First-principles data

1. tantalum phosphide (space group I4$_{1}$md), substrate-free layer, 1.14 nm thick, parallel to the (001) plane, asymmetric slab of 8 atomic layers, ordered O adlayer (9 atoms/nm²) on the Ta-terminated top surface: PBEsol on rescaled r²SCAN geometries (remark: not checked against measurements) oxygen adsorption energy ΔE$_{ads}$ per adatom (referenced to ½ O$_{2}$, negative if favorable, without zero-point correction) -4.62 eV